With r2SCAN on HSE06 geometries, we obtain for the complex formed by an oxygen-on-carbon substitution and an oxygen-on-carbon substitution (O_C–O_C) in 4H-silicon carbide (4H polytype, charge -1, spin 1/2, on the hexagonal site of C and the hexagonal site of C, about C1 symmetry, nucleus: Si with 3 C at 1.94 to 1.98 Å and 1 Si at 2.35 Å, 2.9 Å from the atom with the most spin) a spin-up minus spin-down electron count in the atom's Voronoi cell of 0.121 electrons.
Calculations on the tellurium–vacancy pair (V_Si–Te_Si) in silicon (charge +1, spin 1/2, about Cs symmetry, nucleus: Si with 4 Si at 2.35 to 2.36 Å, 3.83 Å from the atom with the most spin, mean of 2 alike) with DD-PBE0 on HSE06 geometries yield a spin-up minus spin-down electron count in the atom's Voronoi cell of 0.038 electrons.